* Ru(0001) covered by a quarter monolayer of hcp-hollow O in a (2×2) structure, band of the umbrella of CH3 bonded to N (mixed with the antisymmetric deformation of CH3 bonded to N; 8 modes per cell) at the reacting site after the step Ti(NMe2)4 → Ti(NMe2)3* + NMe2*, 1.0 nm² cell: r2SCAN+rVV10 (remark: not checked against measurements; the product may have lower forms) IR intensity per cell with the field normal to the surface 1.1 km/mol
* hydroxylated (101) face of α-cristobalite SiO2 with 4.9 OH nm⁻² present as single silanols, band of the O-H stretch of OH bonded to Si (one mode per cell) at the reacting site after the step O-H* + SiMe3(NMe2) → O-SiMe3* + HNMe2, 1.6 nm² cell: r2SCAN+rVV10 (remark: not checked against measurements; the product may have lower forms) IR intensity per cell with the field normal to the surface 14 km/mol
* surface-hydroxylated α-Al2O3(0001) with bridge-bonded OH at an areal density of 15.3 nm⁻², band of the O-H stretch of OH bonded to two Al (2 modes per cell) at the reacting site after the step O-SiMe3* + ZnEt2 → O-ZnEt* + SiMe3Et (earlier: SiMe3(NMe2) binds at O-H and loses NMe2 as HNMe2), 1.4 nm² cell: GGA-PBEsol (remark: not checked against measurements; another conformer than in r2SCAN+rVV10; the product may have lower forms; rough, from few k-points) per-cell infrared absorption intensity summed over x and y in the surface plane 6.6 km/mol
* amorphous Si3N4 with 4.3 NH2/nm² and 4.3 NH/nm², band of the N-H stretch of weakly hydrogen-bonded NH bonded to Hf and two Si (one mode per cell) at the reacting site after the step N-H* + Hf(NMe2)4 → N-Hf(NMe2)3* + HNMe2, 1.2 nm² cell: r2SCAN+rVV10 (remark: not checked against measurements; one small patch, and a learned potential made the glass; the product may have lower forms) IR intensity per cell with the field normal to the surface 1.1 km/mol
* amorphous InGaZnO4 with 6.9 OH/nm², band of the C-C stretch of CH3 bonded to C (mixed with the rock of CH3 bonded to C; skeletal bend at C bonded to three C and N; the highest in wavenumber of 3 such; 2 modes per cell) at the reacting site before the step O-H* + O-SiH2(NHtBu)* → (O)2SiH2* + tBuNH2 (earlier: SiH2(NHtBu)2 binds at O-H and loses NHtBu as tBuNH2), 1.2 nm² cell: r2SCAN+rVV10 (remark: not checked against measurements; one small patch, and a learned potential made the glass) IR intensity per cell with the field normal to the surface 22 km/mol
* hydroxylated monoclinic HfO2(-111) slab carrying 2.3 bridging and 2.3 terminal OH groups per square nanometer, band of the bend of OH bonded to two Hf (the 3rd highest in wavenumber of 4 such; one mode per cell) at the reacting site after the step O-H* + RuCp2 → O-Ru(C5H5)* + CpH, 1.3 nm² cell: r2SCAN+rVV10 (remark: not checked against measurements; the product may have lower forms) IR intensity per cell with the field normal to the surface 2.9 km/mol
* Si(100)-(2×1), with one H on each dimer atom, band of the C-C stretch of CH3 bonded to C (the lower in wavenumber of 2 such; 2 modes per cell) at the reacting site after the step Si-H* + Ir(acac)3 → Si-Ir(acac)2* + Hacac, 1.2 nm² cell: GGA-PBEsol (remark: not checked against measurements; the product may have lower forms) IR intensity per cell with the field normal to the surface 0.8 km/mol
* bare Al(111), band of the skeletal bend at C bonded to Mo and O (mixed with the skeletal bend at Mo bonded to three Al and five C; the 4th highest in wavenumber of 4 such; one mode per cell) at the reacting site after the step Mo(CO)6 → Mo(CO)5* + CO*, 1.1 nm² cell: GGA-PBEsol (remark: not checked against measurements; the product may have lower forms) IR intensity per cell with the field normal to the surface 0.0 km/mol
* H-terminated In0.5Ga0.5P(001)-(2×2), band of the P-H stretch of PH bonded to Ga, In and P (one mode per cell) at the reacting site before the step PH3(g) + H* → PH2* + H2(g) (at a surface P atom; with one H on each dimer), 1.3 nm² cell: GGA-PBEsol (remark: not checked against measurements) IR intensity per cell with the field normal to the surface 1.4 km/mol
* H/Si0.5Ge0.5(001)-(2×1) (covered except at the reacting site), band of the symmetric Ge-H stretch of GeH3 bonded to Si (2 modes per cell) at the reacting site after the step Ge2H6(g) → GeH3* + GeH3* (at the two atoms of one dimer (bare Si and bare Si)), 2.5 nm² cell: r2SCAN+rVV10 (remark: not checked against measurements; the product may have lower forms) IR intensity per cell with the field normal to the surface 52 km/mol
* AlN(10-10) passivated with one NH2 group on every outermost Al and one H atom on every outermost N, band of the torsion of NH2 bonded to Al (mixed with the wag of NH2 bonded to Al; one mode per cell) at the reacting site after the step N-H* + N-Hf(NH2)3* → (N)2Hf(NH2)2* + NH3 (earlier: HfCl4 binds at N-H and loses Cl as HCl, then NH3 replaces the grafted group's Cl with NH2, releasing HCl (three times)), 0.9 nm² cell: GGA-PBEsol (remark: not checked against measurements; the product may have lower forms; less sure, as it couples to atoms that were held) IR intensity per cell with the field normal to the surface 0.0 km/mol
* hydroxylated MgO(111), with 13.1 bridging OH per nm², band of the bend of OH bonded to Hf and three Mg (one mode per cell) at the reacting site after the step O-H* + Hf(NMe2)4 → O-Hf(NMe2)3* + HNMe2, 0.9 nm² cell: rev-vdW-DF2 (remark: not checked against measurements; the product may have lower forms) IR intensity per cell with the field normal to the surface 42 km/mol
* bare Mo(110), band of the C-C stretch of CH bonded to two C and two Mo (mixed with the bend of CH bonded to two C and three Mo; bend of CH bonded to two C and two Mo; one mode per cell) at the reacting site after the step Pt(MeCp)Me3 → Pt(MeCp)Me2* + Me*, 1.1 nm² cell: r2SCAN+rVV10 (remark: not checked against measurements; other bonds also changed, which the equation doesn't show; the product may have lower forms) IR intensity per cell with the field normal to the surface 0.2 km/mol
* clean Rh(111), band of the symmetric C-H stretch of CH3 bonded to C (the lower in wavenumber of 2 such; one mode per cell) at the reacting site after the step ZnEt2 → ZnEt* + Et*, 1.0 nm² cell: rev-vdW-DF2 (remark: not checked against measurements; the product may have lower forms) IR intensity per cell with the field normal to the surface 0.0 km/mol